| Formula | Space group | System | Theory | Tensile surface stress averaged over directions [N/m] |
|---|---|---|---|---|
| CuRb2Br3 (013) | Pnma | terminated by 2 Br over RbBr | r2SCAN+rVV10 | 0.1 |